Calculated properties

At the EV93 level, In2MgPdPt2Zr3 in Cm, No. 8 shows a N(E) within ~0.4 eV of EF of 0.530 states/eV per atom.

At the OFR2 level, a Ge substitutional on As (Ge_As) in AsCu3SSe3 in Cm, No. 8 (substitution level 1/4) shows a N(E) within ~0.4 eV of EF of 0.388 states/eV per atom.

At the N12 level, a neutral missing Sb atom (v_Sb) (4-fold site) in Ba2Pd4Sb3Sn in P-4m2, No. 115 (30-site supercell) shows a N(E) within ~0.4 eV of EF of 0.580 states/eV per atom.

At the WC level, Bi2CuO4 in P4/ncc (remark: not the ground state) shows a N(E) within ~0.4 eV of EF of 0.337 states/eV per atom and a largest atomic spin magnetic moment of 0.000 μB. Measurements on Bi2CuO4 (P4/ncc) find an ordered moment of 0.63 μB (for Cu, very low temperature).

At the DFT-PBEsol level, neutral Co on the Zr site (Co_Zr) in Co3Sc2Zr in P-3m1, No. 164 (36-site supercell) shows a N(E) within ~0.4 eV of EF of 0.675 states/eV per atom, a spin polarisation near the Fermi level of -0.09 %, a net spin magnetisation per cell of 8.853 μB and a largest atomic spin magnetic moment of 1.636 μB.

According to DFT-PBEsol, an In substitutional on Nb (In_Nb) in Nb3Te4 in P6_3/m, No. 176 (substitution level 1/18) (remark: doubtful: this method may have relaxed the cell to another structure than the given one) has a N(E) within ~0.4 eV of EF of 0.466 states/eV per atom.

According to DFT-r2SCAN, a Pd substitutional on Ag (Pd_Ag) in Ag2AlBa in P6_3/mmc, No. 194 (substitution level 1/16) has a N(E) within ~0.4 eV of EF of 0.515 states/eV per atom.

At the r2SCAN+SOC level, neutral H in an interstitial position (H_i) in Cr4MoPt in F-43m, No. 216 (24-site supercell) shows a N(E) within ~0.4 eV of EF of 0.836 states/eV per atom.

At the HSE06+D3(BJ) level, a neutral S vacancy (site 6 of 6) in TaMoS3Se in P3m1 (36-atom cell) shows a N(E) within ~0.4 eV of EF of 0.207 states/eV per atom.

At the DFT-r2SCAN level, an Au substitutional on Sn (Au_Sn) in NiAs-type CuSn in P6_3/mmc, No. 194 (substitution level 1/16) shows a N(E) within ~0.4 eV of EF of 0.304 states/eV per atom.

According to DFT-r2SCAN, a neutral Sc vacancy (12-fold site) in Sc8Se in P-62m (27-atom cell) has a N(E) within ~0.4 eV of EF of 1.084 states/eV per atom.

According to DFT-r2SCAN, neutral Ba on the Sr site (Ba_Sr) in Ba3CaSr2 in Cmmm, No. 65 (24-site supercell) has a N(E) within ~0.4 eV of EF of 1.430 states/eV per atom.

At the DFT-r2SCAN level, Nb substituting for V in WTiV2O8 in Cmmm (1 in 4) shows a N(E) within ~0.4 eV of EF of 0.285 states/eV per atom, a spin polarisation near the Fermi level of 78.12 %, a net spin magnetisation per cell of 7.997 μB and a largest atomic spin magnetic moment of 1.806 μB.

At the optB86b-vdW level, MgNiSi in P4/nmm shows a N(E) within ~0.4 eV of EF of 0.512 states/eV per atom.

According to DFT (LDA), Al12AuPtSr2 in I4/mmm, No. 139 has a N(E) within ~0.4 eV of EF of 0.242 states/eV per atom and an alloy formation enthalpy from the P4/mmm parent compounds SrPtAl6 and SrAuAl6 of -6.615 meV per atom.

According to r2SCAN+SOC, a Pb substitutional on Si (Pb_Si) (site 1 of 3) in Ba2MgSi4Zn3 in P-4m2, No. 115 (doped with 5% lead) (remark: doubtful) has a N(E) within ~0.4 eV of EF of 0.199 states/eV per atom.

According to DFT-PBEsol, a Mo substitutional on Ta (Mo_Ta) (site 3 of 3) in C5NbTa3V in R3m, No. 160 (doped with 16.7% molybdenum) has a N(E) within ~0.4 eV of EF of 0.404 states/eV per atom.

According to DFT-HSE06, AsBa2Pd6Si in R-3m, No. 166 has a N(E) within ~0.4 eV of EF of 0.302 states/eV per atom.

According to DFT-PBEsol, neutral P on the Al site (P_Al) in AlIn3N2P2 in Pmm2, No. 25 (32-site supercell) has a N(E) within ~0.4 eV of EF of 0.098 states/eV per atom.

According to r2SCAN-L, a neutral Nb interstitial in Nb10Si7 in P-31m (34-atom cell) (remark: doubtful: the average over energy may be far from the value at the Fermi level itself, and can even change the other way) has a N(E) within ~0.4 eV of EF of 0.513 states/eV per atom.

At the DFT-HSE06 level, a Nb substitutional on Ti (Nb_Ti) in AlGaTi in I4_1/amd, No. 141 (substitution level 1/8) shows a N(E) within ~0.4 eV of EF of 0.347 states/eV per atom.

At the r2SCAN+D3(BJ) level, a Ga substitutional on Ge (Ga_Ge) in Ag2GeLaSn in I4mm, No. 107 (substitution level 1/5) shows a N(E) within ~0.4 eV of EF of 0.282 states/eV per atom.

At the r2SCAN+SOC level, Cu2SnTe3 in Cm, No. 8 shows a N(E) within ~0.4 eV of EF of 0.174 states/eV per atom.

At the DFT-r2SCAN level, a neutral Ta vacancy (site 2 of 7) in Ta13Nb3 in Amm2 (32-atom cell) (remark: doubtful) shows a N(E) within ~0.4 eV of EF of 1.162 states/eV per atom.

At the r2SCAN+SOC level, a Cd substitutional on Ag (Cd_Ag) in AgCuGeTe4Zn in I-4, No. 82 (doped with 20% cadmium) shows a N(E) within ~0.4 eV of EF of 0.186 states/eV per atom.

According to HISS, CuInNi4 in F-43m, No. 216 (remark: not the ground state; doubtful) has a N(E) within ~0.4 eV of EF of 0.551 states/eV per atom.

At the DFT-r2SCAN level, Ni substituting for Zn in RhZnSn in F-43m (1 in 8) shows a N(E) within ~0.4 eV of EF of 0.502 states/eV per atom.

At the GAM level, LaPt4Zn6 in P-6m2 shows a N(E) within ~0.4 eV of EF of 0.394 states/eV per atom.

At the HSE06+D3(BJ) level, a Bi substitutional on Se (Bi_Se) (site 5 of 5) in Pt5S3Se5Te2 in P3m1, No. 156 (doped with 5% bismuth) (remark: doubtful: it relaxed to a cell whose proportions differ from the given one's by over 8%) shows a N(E) within ~0.4 eV of EF of 0.180 states/eV per atom.

According to DFT (LDA), a neutral Sn-on-In antisite (site 3 of 4) in In9Sn2Bi in P4/mmm (24-atom cell) has a N(E) within ~0.4 eV of EF of 0.507 states/eV per atom.

According to DFT-PBEsol, a Ca substitutional on Sr (Ca_Sr) in AlGa2Pt4Sr in R-3m, No. 166 (substitution level 1/4) has a N(E) within ~0.4 eV of EF of 0.363 states/eV per atom.

At the DFT-r2SCAN level, a neutral missing Ir atom (v_Ir) (site 1 of 2) in AgIr2LiO6 in R3, No. 146 (40-site supercell) shows a N(E) within ~0.4 eV of EF of 0.583 states/eV per atom.